Calculated properties

r2SCAN on HSE06 geometries gives magnesium incorporated on the zirconium sublattice adjacent to tantalum incorporated on the zirconium sublattice in monoclinic ZrO2 in P21/c (charge -2, spin 1/2, about C1 symmetry, nucleus: Zr with 7 O at 2.07 to 2.26 Å, 3.47 Å from the atom with the most spin) a N↑ − N↓ in the atom's Voronoi cell of 0.022 electrons. PBEsol gives the fcc Cu Σ7(321)[-111] symmetric tilt GB with Mg solute (1.05 solute atoms per nm²) (remark: the same calculation in r2SCAN missed its lab check) a min. E_seg, E(most stable segregation site) − E(most stable site in bulk Cu) of -0.68 eV. RPBE-D3//r2SCAN+rVV10 gives InMe3 adsorbed on hydroxylated α-Al2O3(0001), with 5.1 terminal OH and 5.1 bridging OH per nm² (coverage 0.73 per nm², intact) (remark: not checked against measurements; partly dissociated, with a bond stretched by over 18%; a bond of the surface opens) an Ead (negative values indicate attraction to the surface) of -0.81 eV. r2SCAN predicts that P-site N in the core of the 30° P-core Shockley partial in BP in F-43m (Burgers vector 1/6⟨112⟩, line along ⟨110⟩, glide plane (111), core structure: glide set, with its core atoms paired along the line, one defect per 12.8 Å of line) (remark: this method missed its lab check in Si; includes the potential of a charged line, which depends on the cell) has an Eb to the dislocation (Eb > 0 attractive), EF at midgap, q_core = -1, q_bulk = 0 of 1.12 eV.